Computed values

At the detailed balance with unit sticking on optB88-vdW//rev-vdW-DF2 level, CH3OH adsorbed on Al-terminated θ-CuAl2(001) (remark: the same calculation in rev-vdW-DF2 missed its lab check on binding energies) shows a log10 of the rate constant for desorption in s⁻¹ at 200 °C of 8.1, a log10 of the rate constant for desorption in s⁻¹ at 300 °C of 9.5 and a log10 of the rate constant for desorption in s⁻¹ at 400 °C of 10.4.